NbSF₂ (space group P4/mmm, #123) (-1.5% biaxial strain in the (001) plane) was studied in DFT (PBEsol), where its out-of-plane strain ε⊥ for the (001) orientation equals 0.181 %.
Sr₂MoCrO₆ (space group P4/mmm, #123) (+1% biaxial strain in the (001) plane) was studied in DFT-LDA (remark: not the ground state), where its out-of-plane strain ε⊥ for the (001) orientation equals -0.672 %.
Within DFT (PBE), ordered AlP₀.₇₅As₀.₂₅ (space group P4̄m2, #115) (+2.25% biaxial strain in the (001) plane) is found to have an out-of-plane strain ε⊥ for the (001) orientation of -2.242 %.
Within DFT (PBE), chalcopyrite CGSe (+1.5% biaxial strain in the (001) plane) is found to have an out-of-plane strain ε⊥ for the (001) orientation of -1.702 %.